DFT results

MoWO5 (Amm2, #38)
functional: HISS+SOC
density of states within about 0.2 eV of the Fermi energy: 0.223 states/eV per atom

Sr3ZnMg3Si2 (P-62m, #189), keeping the Sr3ZnAl3Si2 lattice
functional: revTPSS
density of states within about 0.2 eV of the Fermi energy: 0.709 states/eV per atom

Zr6HfAl (P-6m2, #187)
functional: optB88-vdW
density of states within about 0.2 eV of the Fermi energy: 0.818 states/eV per atom

Pd3Zn (Pm-3m, #221), ε_biax = +1.5% in the (001) plane, all other strains zero
functional: r²SCAN
density of states within about 0.2 eV of the Fermi energy: 1.023 states/eV per atom
mean magnitude of the group velocity on the Fermi surface: 3.607 10⁵ m/s
E_strained − E_unstrained: 6.861 meV atom⁻¹
mean biaxial stress (tension positive): 4.747 GPa

MgScPtRh (F-43m, #216)
functional: GGA-PBEsol
remark: doubtful: the average over energy may be far from the value at the Fermi level itself, and can even change the other way
density of states within about 0.2 eV of the Fermi energy: 0.470 states/eV per atom

manganese(II) oxide (MnO) (P6_3mc, #186)
functional: TASK
remark: not the ground state
density of states within about 0.2 eV of the Fermi energy: 0.033 states/eV per atom
spin polarization ratio near the Fermi energy: 100 %
largest local spin magnetic moment μ_spin: 4.578 Bohr magnetons
experimental value: MnO (Fm-3m): ordered moment 4.58 μB (for Mn)

Mg2PtSi (P6_3/mmc, #194)
functional: r2SCAN+D3(BJ)-ATM
density of states within about 0.2 eV of the Fermi energy: 0.221 states/eV per atom

Zr3IrCu2Zn3 (P-62m, #189)
functional: BEEF-vdW
density of states within about 0.2 eV of the Fermi energy: 0.729 states/eV per atom

AgInSb (Fmmm)
functional: LDA (VWN)
density of states within about 0.2 eV of the Fermi energy: 0.427 states/eV per atom

dimanganese nitride (Mn2N) (Pnnm, #58)
functional: revTPSS
density of states within about 0.2 eV of the Fermi energy: 0.581 states/eV per atom
spin polarization ratio near the Fermi energy: -20.33 %
largest local spin magnetic moment μ_spin: 2.270 Bohr magnetons
experimental value: Mn2N (orthorhombic, Pbcn): ordered moment 1.6 μB (for Mn, 120 K)

Ta3Au (Cmmm, #65)
functional: TM
density of states within about 0.2 eV of the Fermi energy: 0.785 states/eV per atom
mean magnitude of the group velocity on the Fermi surface: 3.930 10⁵ m/s

1T-HfTe2 (P-3m1), at 0.5 GPa
functional: rMS-RPBEl
density of states within about 0.2 eV of the Fermi energy: 0.259 states/eV per atom
mean magnitude of the group velocity on the Fermi surface: 4.308 10⁵ m/s

PdCuO2 (C2/m, #12)
functional: SG4
density of states within about 0.2 eV of the Fermi energy: 0.169 states/eV per atom

PdPtAgGa (I4/mmm, #139), ε_biax = +2% in the (001) plane, all other strains zero
functional: r2SCAN+D3(BJ)+SOC
density of states within about 0.2 eV of the Fermi energy: 0.281 states/eV per atom
E_strained − E_unstrained: 13.02 meV atom⁻¹
mean biaxial stress (tension positive): 6.510 GPa

La3Sb2Te (P-3m1, #164), keeping the Y3Sb2Te lattice
functional: r2SCAN+SOC
density of states within about 0.2 eV of the Fermi energy: 0.310 states/eV per atom

WGa (Cmcm, #63)
functional: DFT-LDA
density of states within about 0.2 eV of the Fermi energy: 0.638 states/eV per atom
mean magnitude of the group velocity on the Fermi surface: 4.803 10⁵ m/s

WMoSi2 (P21/m)
functional: r2SCAN+SOC
density of states within about 0.2 eV of the Fermi energy: 0.120 states/eV per atom

PtSeTe (C2/m, #12)
functional: vdW-DF3-opt1
density of states within about 0.2 eV of the Fermi energy: 0.382 states/eV per atom

rutile molybdenum dioxide (P4_2/mnm, #136), [110], [001] shear strain component = +1.2%
functional: r²SCAN
density of states within about 0.2 eV of the Fermi energy: 0.208 states/eV per atom
spin polarization ratio near the Fermi energy: 100 %
largest local spin magnetic moment μ_spin: 1.365 Bohr magnetons
E_strained − E_unstrained: 0.536 meV atom⁻¹
shearing stress: 1.255 GPa

Mn (R-3m), +2% biaxial strain in the (0001) plane
functional: MS-B86bl
density of states within about 0.2 eV of the Fermi energy: 1.382 states/eV per atom
mean magnitude of the group velocity on the Fermi surface: 2.798 10⁵ m/s
E_strained − E_unstrained: 12.02 meV atom⁻¹
mean biaxial stress (tension positive): 10.06 GPa

Zr2N (Pnnm, #58)
functional: MS-PBEl
density of states within about 0.2 eV of the Fermi energy: 0.477 states/eV per atom
ΔE relative to P42/mnm: 0.00 meV atom⁻¹

VRh (Cmmm)
functional: vdW-DF
density of states within about 0.2 eV of the Fermi energy: 0.867 states/eV per atom
mean magnitude of the group velocity on the Fermi surface: 2.571 10⁵ m/s

Ti4NbCo3 (P4/mmm, #123)
functional: r²SCAN
remark: doubtful: the cells may be in different spin or electronic states, so their differences needn't come from the stated change
density of states within about 0.2 eV of the Fermi energy: 0.726 states/eV per atom

Sc4AsTe3 (Cmmm, #65), keeping the La4AsTe3 lattice
functional: r²SCAN
density of states within about 0.2 eV of the Fermi energy: 0.847 states/eV per atom

Sc2PdAl6 (P-3m1)
functional: HISS
density of states within about 0.2 eV of the Fermi energy: 0.370 states/eV per atom

ZrTi2Se6 (P-3m1, #164), -1.2% strain applied along the [1-100] axis
functional: DFT-LDA
density of states within about 0.2 eV of the Fermi energy: 0.289 states/eV per atom

ordered Ta0.5Nb0.5W3 (Cmmm, #65)
functional: BLYP
density of states within about 0.2 eV of the Fermi energy: 0.430 states/eV per atom

SrCdIn2Ge (I4mm, #107)
functional: GGA-PBEsol
density of states within about 0.2 eV of the Fermi energy: 0.308 states/eV per atom
elastic tensor component C11: 51.37 GPa
elastic tensor component C12: 52.09 GPa
elastic tensor component C13: 32.06 GPa
elastic tensor component C33: 82.55 GPa
elastic tensor component C44: 20.54 GPa

TiNbGe (P-62m, #189)
functional: DFT-LDA
density of states within about 0.2 eV of the Fermi energy: 0.765 states/eV per atom

ordered Nb0.5Ta0.5Mo2 (Cmm2, #35)
functional: vdW-DF-cx
density of states within about 0.2 eV of the Fermi energy: 0.548 states/eV per atom

AuCu5 (P-62m)
functional: GGA-PBEsol
density of states within about 0.2 eV of the Fermi energy: 0.315 states/eV per atom

NbPt2Ni (I-4m2, #119)
functional: DFT-LDA
density of states within about 0.2 eV of the Fermi energy: 0.511 states/eV per atom
mean magnitude of the group velocity on the Fermi surface: 4.206 10⁵ m/s